First-principles data

Li3NiF6 in C2/m, no. 12
functional: r2SCAN+U
density ρ: 3.21 g/cc
signed distance to the hull of all other phases (positive above): 48 meV atom⁻¹

CuCr2O4 in I41/amd
functional: r2SCAN+U
density ρ: 5.40 g/cc
signed distance to the hull of all other phases (positive above): 13 meV atom⁻¹
experiment: density 5.4 g/cm³ (tetragonal spinel)

CaMn2F10 in C2, no. 5
functional: r2SCAN+U
density ρ: 3.01 g/cc

LiMnTe2 in I-42d, no. 122
functional: r²SCAN
density ρ: 4.32 g/cc
signed distance to the hull of all other phases (positive above): 134 meV atom⁻¹
E_coh: 2.95 eV atom⁻¹
electronic density of states at the Fermi level N(EF): 0.40 per eV per atom

RhAsTe in Pca21, no. 29
functional: r2SCAN+rVV10
density ρ: 8.57 g/cc
signed distance to the hull of all other phases (positive above): -43 meV atom⁻¹
E_coh: 4.37 eV atom⁻¹
experiment: RhAsTe (pyrite type, Pa-3): density 8.66 g/cm³ (298 K, X-ray density)

CrNiRh in Imma, no. 74
functional: r²SCAN
density ρ: 9.45 g/cc
signed distance to the hull of all other phases (positive above): 38 meV atom⁻¹
E_coh: 4.59 eV atom⁻¹
electronic density of states at the Fermi level N(EF): 1.05 per eV per atom

TlCdCl3 in Pnma, no. 62
functional: GGA-PBE
density ρ: 4.97 g/cc
signed distance to the hull of all other phases (positive above): -14 meV atom⁻¹
E_coh: 2.53 eV atom⁻¹
experiment: TlCdCl3 (phase not stated): density 5.31 g/cm³

BaGa2Te4 in Cccm
functional: r2SCAN+rVV10
density ρ: 5.35 g/cc
E_coh: 3.55 eV atom⁻¹

Ca3LaMn3O9 in P1, no. 1
functional: r2SCAN+U
density ρ: 4.64 g/cc
signed distance to the hull of all other phases (positive above): 94 meV atom⁻¹

Pb(OH)2 in Fdd2, no. 43
functional: r2SCAN+rVV10
density ρ: 6.39 g/cc
E_coh: 3.81 eV atom⁻¹
experiment: Pb(OH)2 (phase not stated): density 5.69 g/cm³

CuMg2Mn3O8 in C2/m, no. 12
functional: r²SCAN
density ρ: 4.57 g/cc
signed distance to the hull of all other phases (positive above): 81 meV atom⁻¹
E_coh: 4.94 eV atom⁻¹

AgCr2Se3Br in Ima2
functional: r²SCAN
density ρ: 5.55 g/cc
signed distance to the hull of all other phases (positive above): 15 meV atom⁻¹
E_coh: 3.41 eV atom⁻¹

In2WO6 in Pbcn, no. 60
functional: r²SCAN
density ρ: 7.75 g/cc
signed distance to the hull of all other phases (positive above): -1 meV atom⁻¹
E_coh: 5.37 eV atom⁻¹

KCd2ScTe4 in P-3m1
functional: r²SCAN
density ρ: 4.98 g/cc
E_coh: 3.01 eV atom⁻¹

CrAs2O7 in C2
functional: r²SCAN
density ρ: 4.38 g/cc
signed distance to the hull of all other phases (positive above): 38 meV atom⁻¹
E_coh: 4.38 eV atom⁻¹

Co2Cr3MoS8 in R-3m, no. 166
functional: r²SCAN
density ρ: 4.19 g/cc
signed distance to the hull of all other phases (positive above): 59 meV atom⁻¹
E_coh: 4.37 eV atom⁻¹

orthorhombic RbH2AsO4
functional: r²SCAN
density ρ: 3.28 g/cc
signed distance to the hull of all other phases (positive above): -35 meV atom⁻¹
E_coh: 3.92 eV atom⁻¹
experiment: RbH2AsO4 (I-42d): density 3.28 g/cm³ (single crystal)

ScAgSn in P63mc, no. 186
functional: r²SCAN
density ρ: 6.99 g/cc
signed distance to the hull of all other phases (positive above): -50 meV atom⁻¹
E_coh: 3.89 eV atom⁻¹
electronic density of states at the Fermi level N(EF): 0.17 per eV per atom

Ti2Sn in I4/mmm, no. 139
functional: GGA-PBE
density ρ: 6.14 g/cc
signed distance to the hull of all other phases (positive above): 58 meV atom⁻¹
E_coh: 4.85 eV atom⁻¹
electronic density of states at the Fermi level N(EF): 0.89 per eV per atom

LiCrGeO4 in Cmcm, no. 63
functional: r2SCAN+U
density ρ: 4.63 g/cc
signed distance to the hull of all other phases (positive above): 66 meV atom⁻¹
experiment: LiCrGeO4 (spinel, Fd-3m): density 4.72 g/cm³ (X-ray density)

Cs2Co2O5 in R-3m, no. 166
functional: r2SCAN+U
density ρ: 3.64 g/cc
signed distance to the hull of all other phases (positive above): 105 meV atom⁻¹

SrThTi2O6 in Pmc21, no. 26
functional: r2SCAN+U
density ρ: 6.76 g/cc
signed distance to the hull of all other phases (positive above): 28 meV atom⁻¹

BaOs2P2 in I4/mmm, no. 139
functional: GGA-PBE
density ρ: 9.47 g/cc
signed distance to the hull of all other phases (positive above): -107 meV atom⁻¹
E_coh: 5.82 eV atom⁻¹
electronic density of states at the Fermi level N(EF): 0.39 per eV per atom

Na2CrCl4 in P21/c, no. 14
functional: r²SCAN
density ρ: 2.53 g/cc
signed distance to the hull of all other phases (positive above): 6 meV atom⁻¹
E_coh: 3.34 eV atom⁻¹